First-principles data

When an O atom (bonded to 4 In; 3.67 Å from the defect) at an O vacancy (charge 0; the missing O was bonded to 1 In and 2 Ga; nearest metals Ga at 1.6 Å, In at 1.7 Å, Ga at 2.4 Å, Zn at 2.6 Å and In at 3.4 Å) in amorphous In-Ga-Zn-O (In:Ga:Zn = 3:1:1) is calculated with LAK on r²SCAN geometries (remark: such values missed their lab check; a learned potential made the glass), the C_Q(¹⁷O) is -1.56 MHz.
We ran HSE06 on interstitial F in C-type Sc2O3 (minimum-energy geometry along the jump path) (remark: not checked against measurements) and found that its lowest principal value of the defect elastic dipole, q = -1, Fermi energy at the valence-band maximum (expansion positive) is 5.3 eV, its intermediate principal component of the defect elastic dipole in charge state -1, Fermi energy at the valence-band maximum, positive for a defect that expands the host is 8.9 eV and its elastic dipole tensor, max. principal value (q = -1, E_F at VBM, > 0 for expansion) is 8.9 eV.
We ran optB88-vdW//rev-vdW-DF2 on the reaction AlH3* → AlH2* + H* on Al/Rh-terminated RhAl(110) (remark: this method puts whole depositions too far uphill) and found that its reaction energy at infinite separation of the adsorbed species is -0.11 eV.
We ran PBEsol ΔSCF on r²SCAN+rVV10 geometries on a surface Si atom (bonded to 4 Ni and Si, and to F of the adsorbate; 0.1 Å above the adsorbate-free surface's top heavy atom; one of 2 alike) beside reacted octafluorocyclobutane (split into C4F6 (with no bond to the surface) and 2 × F (on Si)) on NiSi(010) (clean surface, Pnma indexing, b = shortest axis) (adsorbate coverage of 0.89 per nm²) (remark: its lab check passed, but had no case like this; the thin slab distorts; the surface is metastable, as it has a lower form; other products may be lower) and found that its Si 2p3/2 core-level binding energy (CLBE, Fermi-level reference, aligned to one measured peak) is 100.17 eV and its Si 2p3/2 core-level shift with respect to the substrate line is 0.40 eV.
We ran PBEsol ΔSCF on r²SCAN+rVV10 geometries on a Hf atom (in C8H25HfN4; bonded to 4 N, and to O of the surface) of reacted Hf(NMe2)4 (turned into C8H25HfN4 (with H from the slab, on O)) on β-Si3N4(0001) surface with 6.0 OH and 6.0 NH groups per nm² (adsorbate coverage of 0.67 per nm²) (remark: its lab check passed, but had no case like this; the surface is metastable, as it has a lower form; its calibration, in a metal, may not carry over; other products may be lower; less sure for a transition metal in a compound) and found that its Hf 4f7/2 core-level binding energy (CLBE, from the surface's pre-adsorption vacuum level, aligned to one measured peak) is 20.33 eV.
We ran PBEsol on r²SCAN+rVV10 geometries on a free-standing (011) film of 4 cation layers cut from polar orthorhombic (Pca21) HfO2 (polar axis c, with 1 × (OH⁻ added on the positive face and H⁺ added on the negative face) per 37 Å² cell) (remark: not checked against measurements; sensitive to the arrangement of H) and found that its electron potential energy in vacuum outside the positive polar surface minus that outside the negative one is 1.04 eV.
We ran ωB97M-V/SMD//B3LYP-D4 on aqueous F⁻ attack on cluster-modeled low-k organosilicate (Si(CH3)2(OH)-OSi(OH)3) with Si-O bond rupture (reactants plus 3 explicit H2O, etchant conc. 1 M, direct non-adduct route) (remark: this method missed its lab check) and found that its ΔG of the reactant complex vs. separated reactants (25 °C) is 5.2 kJ mol⁻¹, its G(TS) − G(separated reactants) at 25 °C for forming Si-F and breaking Si-O is 99.4 kJ mol⁻¹ and its free energy of the product complex with respect to the isolated reactants at 25 °C is 31.8 kJ mol⁻¹.
When Ru(CH3C(O)CHC(CH2)O)(acac)(CO)2 adsorbed on Ru(0001) (acac: acetylacetonate) is calculated with optB88-vdW//rev-vdW-DF2 (remark: the same calculation in rev-vdW-DF2 missed its lab check), the E_f (vs. Ru(s), CH4(g), H2O(g), H2(g)) is 10.05 eV.
When Ge-Ge scission by H2O(l) (Ge model cluster: GeH2F-GeH3) (model with 3 extra explicit waters, reacting associatively in pure water) is calculated with PBE0-D3(BJ)/SMD//B3LYP-D4 (remark: this method missed its lab check), the ΔG of the reactant complex vs. separated reactants (25 °C) is 23.0 kJ mol⁻¹, the Gibbs free energy of the first intermediate (adduct) relative to the separated reactants at 25 °C is 78.3 kJ mol⁻¹, the free energy of the second transition state (Ge–Ge bond breaking) with respect to the isolated reactants at 25 °C is 144.8 kJ mol⁻¹, the G_rel of intermediate 2 after bond scission and attachment of a new group to the center (25 °C, reference: separated reactants) is 132.9 kJ mol⁻¹ and the free energy of the product complex with respect to the isolated reactants at 25 °C is 21.5 kJ mol⁻¹.
When substitutional Al on the W site in amorphous W36Si14N50 (mean of the per-site values) is calculated with r2SCAN (remark: not checked against measurements; a learned potential made the glass; only 1 site gave a value; sites were chosen for an easy hop of the host's atom), the vacancy binding energy, E_b, with a neighbouring W vacancy (positive if attractive) is 0.50 eV and the vacancy-mechanism activation energy referenced to W self-diffusion, ΔE_m − E_b with E_b positive for attraction is -0.89 eV.
We ran rev-vdW-DF2 on adsorbed CH3 on the Al/Co-terminated (110) surface of CoAl (cell cross-section 0.91 nm^2) (remark: not checked against measurements) and found that its adsorption energy per adsorbate averaged over the adlayer, 9.9 per square nanometre, negative if bound is -1.74 eV and its adsorption energy per adsorbate averaged over the adlayer, 11.0 per square nanometre, negative if bound is -1.56 eV.
When the gas-phase dissociative ionization e⁻ + TiF(NMe2) → Ti(NMe2) + F⁺ + 2 e⁻ is calculated with PBE0-D3(BJ)//ωB97X-D3(BJ) (remark: not checked against measurements; a ground state's spin is unsure), the thermochemical onset at 0 K is 23.80 eV.